Computed values

PtZr₅Sb₃ (space group P6₃/mcm) by r²SCAN -> avg. Bader vol. (Zr) 16.0 Å3, avg. Bader vol. (Pt) 23.4 Å3, avg. Bader vol. (Sb) 29.4 Å3
Cs3Mg2PaS6 (space group C2/m) by r²SCAN+rVV10 -> avg. Bader vol. (Cs) 33.4 Å3, avg. Bader vol. (Mg) 6.1 Å3, avg. Bader vol. (Pa) 18.7 Å3, avg. Bader vol. (S) 31.5 Å3
IrNi₂Sc₄ (space group R-3m) by r²SCAN -> avg. Bader vol. (Sc) 11.9 Å3, avg. Bader vol. (Ni) 25.4 Å3, avg. Bader vol. (Ir) 26.1 Å3
YPm₄Ce₃N₈ (space group R-3m) by r²SCAN -> avg. Bader vol. (Ce) 17.6 Å3, avg. Bader vol. (Pm) 17.1 Å3, avg. Bader vol. (Y) 13.7 Å3, avg. Bader vol. (N) 15.5 Å3
Sc₆MnO₁₂ (space group R-3) by r²SCAN+U -> avg. Bader vol. (Mn) 6.8 Å3, avg. Bader vol. (Sc) 8.3 Å3, avg. Bader vol. (O) 12.6 Å3
CeHgI6 (space group P-31m) by r²SCAN+rVV10 -> avg. Bader vol. (Ce) 20.0 Å3, avg. Bader vol. (Hg) 22.5 Å3, avg. Bader vol. (I) 47.5 Å3
selenium (space group Cc) by r²SCAN+rVV10 -> avg. Bader vol. (Se) 29.3 Å3
YHoN₂ (space group R-3m) by r²SCAN -> avg. Bader vol. (Ho) 13.6 Å3, avg. Bader vol. (Y) 12.9 Å3, avg. Bader vol. (N) 15.7 Å3
Sn₂UNa₂S₆ (space group C2/m) by r²SCAN+rVV10 -> avg. Bader vol. (Na) 9.4 Å3, avg. Bader vol. (U) 17.7 Å3, avg. Bader vol. (Sn) 21.5 Å3, avg. Bader vol. (S) 31.7 Å3
Cs2InSb (space group Amm2) by r²SCAN+rVV10 -> avg. Bader vol. (Cs) 45.5 Å3, avg. Bader vol. (In) 45.1 Å3, avg. Bader vol. (Sb) 55.5 Å3
FeHfSi (space group P-62m) by r²SCAN -> avg. Bader vol. (Hf) 13.2 Å3, avg. Bader vol. (Fe) 13.6 Å3, avg. Bader vol. (Si) 17.5 Å3
Ta2MnRh9 (space group P4/mmm) by r²SCAN -> avg. Bader vol. (Ta) 11.9 Å3, avg. Bader vol. (Mn) 10.2 Å3, avg. Bader vol. (Rh) 15.2 Å3
IrMoNbTi (space group F-43m) by r²SCAN -> avg. Bader vol. (Ti) 9.4 Å3, avg. Bader vol. (Nb) 13.2 Å3, avg. Bader vol. (Mo) 17.5 Å3, avg. Bader vol. (Ir) 22.7 Å3
NbKOBr₂Cl₂ (space group C2) by r²SCAN+rVV10 -> avg. Bader vol. (K) 20.3 Å3, avg. Bader vol. (Nb) 10.8 Å3, avg. Bader vol. (O) 15.0 Å3, avg. Bader vol. (Br) 35.0 Å3, avg. Bader vol. (Cl) 32.1 Å3
Sr2Cu2Sn (space group C2/c) by r²SCAN -> avg. Bader vol. (Sr) 20.4 Å3, avg. Bader vol. (Cu) 23.0 Å3, avg. Bader vol. (Sn) 37.7 Å3
vanadium tetrafluoride (space group Pmna) by r²SCAN+U+rVV10 -> avg. Bader vol. (V) 6.6 Å3, avg. Bader vol. (F) 13.5 Å3
Na3Cr2ZrS6 (space group C2/m) by r²SCAN -> avg. Bader vol. (Na) 8.9 Å3, avg. Bader vol. (Cr) 10.5 Å3, avg. Bader vol. (Zr) 12.4 Å3, avg. Bader vol. (S) 28.0 Å3
C₄H₄B₂N₂₀ (space group P-1) by r²SCAN+rVV10 -> avg. Bader vol. (C) 9.4 Å3, avg. Bader vol. (H) 4.7 Å3, avg. Bader vol. (B) 1.5 Å3, avg. Bader vol. (N) 14.2 Å3
Rb2BaPa2O7 (space group I4/mmm) by r²SCAN -> avg. Bader vol. (Rb) 27.1 Å3, avg. Bader vol. (Ba) 23.6 Å3, avg. Bader vol. (Pa) 15.7 Å3, avg. Bader vol. (O) 16.4 Å3
niobium ditelluride (space group R3m) by r²SCAN+rVV10 -> avg. Bader vol. (Nb) 16.0 Å3, avg. Bader vol. (Te) 33.4 Å3
Pd₆Fe₂V (space group C2/m) by r²SCAN -> avg. Bader vol. (V) 10.3 Å3, avg. Bader vol. (Fe) 11.2 Å3, avg. Bader vol. (Pd) 16.0 Å3
BeNaKI₄ (space group P2₁/m) by r²SCAN+rVV10 -> avg. Bader vol. (K) 23.1 Å3, avg. Bader vol. (Na) 10.9 Å3, avg. Bader vol. (Be) 2.6 Å3, avg. Bader vol. (I) 53.0 Å3
WMnFe (space group Imma) by r²SCAN -> avg. Bader vol. (W) 16.3 Å3, avg. Bader vol. (Mn) 10.7 Å3, avg. Bader vol. (Fe) 11.3 Å3
NiScAs (space group Pnma) by r²SCAN -> avg. Bader vol. (Sc) 10.6 Å3, avg. Bader vol. (Ni) 13.6 Å3, avg. Bader vol. (As) 21.2 Å3